ZnCd$_{3}$MgTe$_{5}$ (No. 8), +2% (001) biaxial strain; SevenNet-l3i5 (machine-learned potential); V/N 35.2 Å^3/atom
NiFe$_{2}$ (No. 12), -0.5% (001) biaxial strain; MEAM (force field); strain energy 0.389 meV/atom; mean in-plane stress (negative in compression) -1.075 GPa
SnHfSi$_{2}$O$_{8}$ (No. 3); DFT (PBE); shortest bond length from Si to its first coordination sphere 1.793 Å; longest Si bond length in the first coordination shell 1.903 Å
NiPd (R-3m); DFT (r2SCAN); N(E) within ~0.2 eV of E$_{F}$ 0.649 states/eV per atom; average band velocity magnitude at E$_{F}$ 4.712 10⁵ m/s; spin polarisation of the electronic states near the Fermi level -55.59 %; maximum spin magnetic moment on a single atom 0.946 μ_B
Ga$_{4}$PAs$_{2}$Sb (No. 6); PET-MAD-S 1.6 (machine-learned potential); Debye temperature derived from elastic moduli 321.6 K
NiLaBN (No. 129), -1.5% (100) biaxial strain; DFT (r2SCAN); N(E) within ~0.2 eV of E$_{F}$ 0.422 states/eV per atom
RuTiO$_{4}$ (No. 14), P = 5 GPa; BLYP; magnetic moment per atom 0.04 Bohr magnetons per atom
PtHfSe$_{4}$ (No. 164), in the unit cell of TiPtSe$_{4}$; PBE+D3(BJ); calculated electronic band gap 0.00 eV
beta-silicon nitride, starting from the P63 structure; DFT (PBE); C$_{33}$ 520.6 GPa; C$_{44}$ 100.0 GPa; total-energy difference E − E_P63/m 0.00 meV/atom [expt.: C33 600 GPa (β, whiskers), C44 108 GPa (β, single crystal)]
ZnY$_{2}$O$_{4}$ (No. 160), -4.5% (11$\bar{2}$0) biaxial strain; revPBE; hole effective mass (harmonic mean over directions) 2.119 m_0
MgGeO$_{2}$ (No. 129); rVV10; V/N 13.9 Å^3/atom
simple cubic Bi (Pm-3m); DFT (PBE); theoretical density 9.948 g/cm3; nearest-neighbor distance averaged over all atoms 3.267 Å; cell length a 3.267 Å; average distance from the Bi site to its 6 nearest neighbors 3.267 Å [expt.: Bi (trigonal, R-3m): density 9.75 g/cm³ (298 K)]